Cd2SiGeO6 (R-3, #148) (R-3-type order, 100% pairs of dissimilar atoms) was studied in r2SCAN meta-GGA (remark: doubtful), where its hole conductivity effective mass (directional harmonic mean) equals 3.084 m_e.
ScGaH4F2 (I4/mmm, #139) was studied in EV93 (remark: doubtful), where its hole conductivity effective mass (directional harmonic mean) equals 0.596 m_e.
Within LAK, thortveitite (Sc2Si2O7) (C2/m) (remark: doubtful) is found to have a hole conductivity effective mass (directional harmonic mean) of 2.968 m_e.
Rb2Cu2STe (Amm2, #38) was studied in r2SCAN meta-GGA (remark: doubtful), where its hole conductivity effective mass (directional harmonic mean) equals 0.604 m_e.
Within DFT (PBEsol), LiTaS3 (Pnma) (+1% biaxial strain in the (010) plane) is found to have a hole conductivity effective mass (directional harmonic mean) of 0.897 m_e, an E(ε) − E(0) of 1.253 meV atom⁻¹ and a ⟨σ∥⟩ (tension positive) of 1.140 GPa.
Within r2SCAN+D3(BJ), C13H10N4O5 (C2, #5) (at a pressure of 2 GPa) (remark: doubtful) is found to have a hole conductivity effective mass (directional harmonic mean) of 2.600 m_e.
Mg2HgZnTe4 (R3m) was studied in DFT (PBEsol), where its hole conductivity effective mass (directional harmonic mean) equals 0.171 m_e, its Voigt–Reuss–Hill shear modulus equals 14.04 GPa, its Young's modulus E in the Hill approximation equals 37.74 GPa, its elastic stiffness coefficient c11 equals 62.29 GPa and its elastic stiffness coefficient c12 equals 29.63 GPa.
Within r2SCAN meta-GGA, wurtzite-derived BeSiN2 (biaxially strained by -0.5% in the (010) plane) is found to have a hole conductivity effective mass (directional harmonic mean) of 0.779 m_e, an E(ε) − E(0) of 0.853 meV atom⁻¹ and a ⟨σ∥⟩ (tension positive) of -2.869 GPa.